Computed values

compound, space group, theory, "theoretical band gap on the k-point mesh, which may exceed the true gap (0 if below 0.1 eV) [eV]"
MgCuNiF6, P-31c, PBE+U, 0.00
Na₄CuCrF₈, "P4/mmm, No. 123", PBE+U, 0.00